[r2SCAN] (118)-oriented ordered Mg0.4Zn0.6Se0.2S0.8 surface [I-4m2]: surface energy σ = 0.61 J/m^2
[r2SCAN] SiPN3 [P21], (100) surface: surface energy σ = 1.72 J/m^2
[r2SCAN+rVV10] (001)-oriented La2UTc2 surface [P4/mbm] (remark: perhaps lowered by a distortion): surface energy σ = 1.45 J/m^2
[r2SCAN] (10-11)-oriented CaAl2Ge2O8 surface [P-3]: surface energy σ = 0.94 J/m^2
[r2SCAN] (011)-oriented Sr6Fe(CN2)2N3 surface [P21212]: surface energy σ = 0.77 J/m^2
[r2SCAN+rVV10] (110)-oriented SnSe2 surface [I-42d] (remark: may be polar): surface energy σ = 0.49 J/m^2
[r2SCAN+rVV10] (103)-oriented La4Zn2O surface [I4/mmm]: surface energy σ = 1.06 J/m^2
[r2SCAN+rVV10] (0001)-oriented Rb2Te2 surface [P-62m]: surface energy σ = 0.29 J/m^2
[r2SCAN] (10-10)-oriented Os surface [P63/mmc]: surface energy σ = 3.70 J/m^2
[r2SCAN] (10-11)-oriented Ca4GeO6 surface [R-3c]: surface energy σ = 1.25 J/m^2
[r2SCAN+rVV10] (0001)-oriented GaTe surface [R3m]: surface energy σ = 0.12 J/m^2
[r2SCAN] Ti4Rh3 [R-3], (11-20) surface: surface energy σ = 1.93 J/m^2
[r2SCAN] (103)-oriented BaMnPF surface [P4/nmm] (remark: perhaps lowered by a distortion): surface energy σ = 0.79 J/m^2
[r2SCAN+rVV10] TlSeS [C2], (110) surface: surface energy σ = 0.29 J/m^2
[r2SCAN] (012)-oriented Ti6ON2 surface [Pnnm]: surface energy σ = 2.68 J/m^2
[r2SCAN] Zn2WO4 [Imm2], (101) surface (remark: may be polar): surface energy σ = 0.92 J/m^2
[r2SCAN] (201)-oriented Fe13Ge2 surface [C2/m]: surface energy σ = 2.28 J/m^2
[r2SCAN+rVV10] (01-15)-oriented Pb3SnTe4 surface [R-3m]: surface energy σ = 0.38 J/m^2
[r2SCAN] (11-1)-oriented Ba3IrO6 surface [C2/m]: surface energy σ = 0.78 J/m^2
[r2SCAN] (201)-oriented Pd5CuIn2 surface [Pbam]: surface energy σ = 1.25 J/m^2
[r2SCAN+U] (101)-oriented YCrGeO5 surface [Pbam]: surface energy σ = 1.56 J/m^2
[r2SCAN+U] (001)-oriented CuP3O9 surface [P212121]: surface energy σ = 0.48 J/m^2
[r2SCAN+rVV10] (021)-oriented K2TeS2 surface [Cmc21]: surface energy σ = 0.34 J/m^2
[r2SCAN] (111)-oriented TcCo2Ga4 surface [P4/mmm]: surface energy σ = 1.54 J/m^2